We ran HSE06 on Na_i diffusion in AlN (q = +1) (remark: r2SCAN's barrier changed by +0.40 eV from the smaller supercell to the larger, so it may not be converged in the cell's size) and found that its migration energy in the (0 0 1) plane is 1.34 eV.
We ran HSE06 on Ru migration by the interstitial mechanism in Y2O3 [Ia-3] (bixbyite, charge +2) (remark: At the highest saddle the closed shell isn't the lowest electronic state; If the spin changes on the way, to 2 unpaired electrons, the barrier in r2SCAN could be as low as 3.00 eV; If the spin changes on the way, to 2 unpaired electrons, the barrier in HSE06 could be as low as 3.08 eV; If the spin changes on the way, to 4 unpaired electrons, the barrier in r2SCAN in the smaller cell could be as low as 3.35 eV) and found that its migration barrier for 3D percolation is 3.88 eV.
We ran r²SCAN on V_O-mediated F_O diffusion in ZnO (q = +1) (remark: this method missed its lab check) and found that its diffusion barrier in the (0 0 1) plane is 2.32 eV.
When Pd_i diffusion in Al2O3 [C2/m] (θ-phase, q = +2) is calculated with HSE06, the migration energy along [0 1 0] is 1.13 eV.
When Fe_i diffusion in HfO2 (monoclinic, q = 0, unpaired electrons: 2) is calculated with RPA+ on HSE06's orbitals (remark: this method missed its lab check), the diffusion barrier in the (1 0 0) plane is 2.49 eV.
We ran CCSD(T) embedded in RPA+ on Br migration by the interstitial mechanism in GaP (zinc-blende, charge -1) (remark: The lowest form's or the saddle's largest moves, in the smaller cell and then in HSE06, add up to over 0.8 Å, so HSE06's value is less sure; In earlier runs, with structures that HSE06 relaxed itself, its barrier was 1.02 eV, so r2SCAN's may not suit this or the later methods; not checked against measurements) and found that its migration energy Em for 3D transport is 1.22 eV.
When N migration by the vacancy mechanism in HfSiO4 (zircon-type, on O's site, paired with a vacancy of O, charge +1) is calculated with RPA+ on HSE06's orbitals (remark: In r2SCAN a form with the empty site further from the guest, or the host further rearranged, lies up to 0.4 eV below the lowest compact form; this method missed its lab check), the migration energy along the [1 0 0] direction is 2.26 eV.
When Ga_i diffusion in AlAs (q = +1) is calculated with HSE06, the migration barrier for 3D percolation is 1.36 eV.
When Au_i diffusion in BAs [F-43m] (zinc-blende, q = -1) is calculated with HSE06, the migration energy in the (1 1 -1) plane is 1.78 eV.
When P migration by the interstitial mechanism in SiGe (ordered zinc-blende, charge +1) is calculated with r²SCAN, the migration energy Em for 3D transport is 0.45 eV.
We ran RPA+ on HSE06's orbitals on S migration by the vacancy mechanism in Si (diamond-cubic, on Si's site, paired with a vacancy of Si, charge 0) (remark: By r2SCAN's final energies the form with 2 unpaired electrons is 0.03 eV lower, but its own barrier failed a test; By HSE06's final energies the form with 2 unpaired electrons is 0.12 eV lower, but its own barrier failed a test; HSE06's gap at that k-point is only 0.24 eV in one structure, and the RPA is unsure at small gaps; HSE06's own value at that k-point differs by 0.47 eV from that with the cell's usual sampling, so the defect's levels disperse or its state differs; The program warned of excitonic_instability and gap_may_close; this method missed its lab check) and found that its migration energy Em for 3D transport is 1.87 eV.
When Ru_i diffusion in SnO [P4/nmm] (tetragonal, q = +1, unpaired electrons: 1) is calculated with r²SCAN (remark: The search reached its limit of time before it had tried every likely hop, so a lower path is likelier than usual), the migration energy in the (0 0 1) plane is 0.92 eV.
We ran r²SCAN on Cu_i diffusion in Ga2O3 (β-phase, q = +1) (remark: this method missed its lab check) and found that its migration energy along the [0 1 0] direction is 0.21 eV.
We ran RPA+ on r²SCAN's orbitals on H_i diffusion in C (diamond-cubic, q = -1) and found that its migration energy Em for 3D transport is 2.29 eV.
We ran HSE06 on Fe_i diffusion in GaAs (q = +1, unpaired electrons: 3) (remark: The search reached its limit of time before it had tried every likely hop, so a lower path is likelier than usual) and found that its migration energy Em for 3D transport is 0.47 eV.
When C_i diffusion in Si2N2O (orthorhombic, q = 0) is calculated with r²SCAN (remark: At the highest saddle the closed shell isn't the lowest electronic state; this method missed its lab check), the migration energy Em for 3D transport is 3.58 eV.
When Ca migration by the interstitial mechanism in InGaAs2 (ordered zinc-blende, charge +2) is calculated with RPA+ on r²SCAN's orbitals, the diffusion barrier in the (0 0 1) plane is 1.26 eV.
We ran RPA+ on HSE06's orbitals on H migration by the interstitial mechanism in ZnS (zinc-blende, charge -1) (remark: this method missed its lab check) and found that its migration energy Em for 3D transport is 1.07 eV.
When Na_i diffusion in GaN (q = +1) is calculated with HSE06, the migration energy along [0 0 1] is 2.50 eV.
When N migration by the vacancy mechanism in InP [F-43m] (zinc-blende, on P's site, paired with a vacancy of P, charge +1) is calculated with r²SCAN, the migration barrier for 3D percolation is 2.51 eV and the highest saddle-point energy for solute jumps is 2.51 eV.
We ran HSE06 on Ga migration by the interstitial mechanism in YOF [R-3m] (rhombohedral, charge +1) and found that its migration energy in the (0 0 1) plane is 1.60 eV.
When Sn_i diffusion in BN (zinc-blende, q = +2) is calculated with r²SCAN (remark: this method missed its lab check), the migration energy Em for 3D transport is 6.98 eV.
When migration of the lead vacancy in Pb2Ti3O8 [C2/m] (ion charge: 2, path: the easiest) is calculated with r²SCAN+rVV10 on a learned potential's paths, the migration energy barrier is 1.03 eV.
We ran HSE06 on Cr_i diffusion in GaSb (q = +1, unpaired electrons: 5) and found that its migration barrier for 3D percolation is 0.42 eV.